DFT results

PBEsol at r2SCAN's lattice gives Zr_Hf-Oᵢ in monoclinic HfO₂ (net charge 0, oxygen site of coordination number 3, defect symmetry C1) a length of the defect's O-O bond of 1.474 Å.
HSE06 at r2SCAN's lattice gives Al_Ga-Oᵢ in ZnGaInO₄ in P2/m (row-ordered Ga/Zn, charge state +1, C1 symmetry (close to Cs)) a length of the defect's O-O bond of 1.299 Å and an average Al–O bond length over 4 bonds to the defect Al of 1.817 Å.
r2SCAN+rVV10 predicts that an O atom (bonded to O and Al of the surface) of adsorbed atomic O on bare a-Al₂O₃ surface (at a coverage of 0.90/nm²) (remark: one small patch, and a learned potential made the glass) has a d(O–O) to the surface of 1.55 Å, an O–Al bond length to the surface of 1.74 Å and a z − z(top heavy atom of the adsorbate-free surface) of 1.2 Å.
r2SCAN meta-GGA gives Ga on In's site next to interstitial O in bixbyite In2O3 in Ia-3 (charge 0, C1 symmetry) a length of the defect's O-O bond of 1.487 Å and a net integrated spin magnetization of 0 Bohr magnetons.
RPBE at r2SCAN's lattice gives Zr_Ga-Oᵢ in monoclinic Ga₂O₃ (q = +1, 6-coordinate Ga and 3-coordinate O sites, point group C1) (remark: the structure may be metastable in r2SCAN) an O-O bond distance at the defect in a 80-site cell with one k-point of 1.548 Å.
HSE06 at r2SCAN's lattice predicts that interstitial O in HfZrO4 in Pc (polar orthorhombic phase, Hf and Zr in alternate (001) planes, charge 0, at a 3-fold site of O, C1 symmetry) (remark: the structure may be metastable in r2SCAN) has a length of the defect's O-O bond of 1.418 Å.
r2SCAN+rVV10 gives an O atom (bonded to 2 O, and to Rh of the surface) of intact adsorbed O3 on clean Rh(111) surface (at a coverage of 1.01/nm²) (remark: at best metastable, as a reacted form is lower) a bond length d(O-O) of 1.45 Å, an O–Rh bond length to the surface of 2.16 Å and a z − z(top heavy atom of the adsorbate-free surface) of 2.0 Å.
r2SCAN+rVV10 predicts that an O atom (in O3; bonded to O, and to Si of the surface) of reacted O3 (turned into CH3O3 (with CH3 from the slab, on Si)) on CH₃-terminated α-cristobalite SiO₂(101) (4.9 Si-CH₃/nm²) (at a coverage of 0.61/nm²) (remark: other products may be lower) has a bond length d(O-O) of 1.46 Å, an O–Si bond length to the surface of 1.67 Å and a z − z(top heavy atom of the adsorbate-free surface) of -0.6 Å.
r2SCAN+rVV10 gives an O atom (in HO2; bonded to O, and to 2 Ru of the surface) of reacted O2 (turned into HO2 (with H from the slab, on Ru)) on Ru(0001) with 1 ML of H in fcc sites (at a coverage of 0.99/nm²) (remark: other products may be lower) a bond length d(O-O) of 1.49 Å, a shortest O–Ru_surf bond distance of 2.13 Å, a max. O-Ru bond length (adsorbate-substrate) of 2.14 Å and a z − z(top heavy atom of the adsorbate-free surface) of 1.7 Å.
RPBE at r2SCAN's lattice predicts that the Oᵢ defect in wurtzite ZnO in P6₃mc (0 charge state, slightly distorted from Cs to C1 symmetry) has a length of the defect's O-O bond of 1.473 Å.
r2SCAN+rVV10 predicts that an O atom (bonded to O, and to Ti of the surface; accepting an H bond from O; one of 2 alike) of intact adsorbed O3 on TiN(111), with a full layer of O in the places of the next N, and H on one O in three (coverage 1.08 per nm²) (remark: an idealized termination; at best metastable, as a reacted form is lower; a bond of the surface opens) has a bond length d(O-O) of 1.47 Å, an O–Ti bond length to the surface of 1.91 Å, a H···A hydrogen-bond length (accepted from O) of 2.25 Å and a z − z(top heavy atom of the adsorbate-free surface) of 2.3 Å.